First-principles data

crystal, space group, case, theory, remark, result
Ruddlesden-Popper Sr₂ZrO₄, I4/mmm, -0.8% axial strain in the [001] direction, DFT-PBEsol, -, directionally averaged hole effective mass (harmonic mean) 1.490 m₀; elastic strain energy 0.675 meV per atom; longitudinal stress in uniaxial tension (+) or compression (−) -1.680 GPa
SnGeSi4O12, C2, +1% biaxial strain in the (001) plane, DFT-PBE, -, directionally averaged hole effective mass (harmonic mean) 3.229 m₀; elastic strain energy 0.444 meV per atom; average in-plane stress (tensile positive) 0.879 GPa
YScIn₂N₄, Fmmm, +1.5% axial strain in the [010] direction, vdW-DF, -, directionally averaged hole effective mass (harmonic mean) 0.514 m₀; elastic strain energy 1.602 meV per atom; longitudinal stress in uniaxial tension (+) or compression (−) 2.361 GPa
TiCl₄ (titanic chloride), P2/c, lattice fixed to that of HfCl₄, optB88-vdW, -, directionally averaged hole effective mass (harmonic mean) 2.564 m₀
Pb₃SnTi₂O₉, Pmm2, -, DFT-PBEsol, doubtful, directionally averaged hole effective mass (harmonic mean) 0.540 m₀
α-BIBO, C2, +2.25% biaxial strain parallel to (100), DFT-PBE, doubtful, directionally averaged hole effective mass (harmonic mean) 1.603 m₀
HfWO5, Cm, +0.5% biaxial strain in the (100) plane, DFT-PBEsol, doubtful, directionally averaged hole effective mass (harmonic mean) 2.014 m₀
Al₈AsPSb₆, Amm2, sheared by +3.6% between the [001] and [100] axes, mBJ, doubtful, directionally averaged hole effective mass (harmonic mean) 0.387 m₀
YScInN3, Imm2, -, MS2, -, directionally averaged hole effective mass (harmonic mean) 0.595 m₀
Rb₂NaSbCl₆, Fm3̄m, -, optB88-vdW, -, directionally averaged hole effective mass (harmonic mean) 2.173 m₀
ScAlO3, Cm, -1.6% uniaxial strain along [100], DFT (LDA), doubtful: the differences between the cells may be largely numerical noise or rounding, directionally averaged hole effective mass (harmonic mean) 1.673 m₀
Pb₂TiHfO₆, P4/mmm, at 4 GPa, DFT-PBEsol, -, directionally averaged hole effective mass (harmonic mean) 0.412 m₀
Ce2HfO6, P-3m1, -, BLYP+U, -, directionally averaged hole effective mass (harmonic mean) 2.106 m₀
In₄TeSeS₂, -, "2D sheet, in-plane uniaxial ε = +1%, ⊥ shortest lattice translation", DFT-PBE, -, directionally averaged hole effective mass (harmonic mean) 0.283 m₀; elastic strain energy 0.297 meV per atom; uniaxial membrane stress (negative in compression) 0.452 N/m
BiNbTe5, Pm, -, DFT-PBE, doubtful, directionally averaged hole effective mass (harmonic mean) 0.436 m₀
Ga₂Al₂SbAs₃, Fmm2, sheared by +3.6% between the [001] and [010] axes, DFT-PBEsol, -, directionally averaged hole effective mass (harmonic mean) 0.129 m₀; elastic strain energy 4.677 meV per atom; τ 1.706 GPa